{"formula": "(101)-oriented alpha-cristobalite SiO2 with 4.9 Q3 Si-OH surface sites per nm²", "case": "band of the bend of OH bonded to Si (mixed with the Si-O stretch of OH bonded to Si; one mode per cell) at the reacting site before the step O-MoCl4* + SiH4 → O-MoHCl3* + SiH3Cl (earlier: MoCl5 binds at O-H and loses Cl as HCl), 1.6 nm² per periodic cell", "xc": "PBEsol", "remark": "not checked against measurements", "absolute IR intensity A per cell (E-field perpendicular to the surface) [km/mol]": 3.2}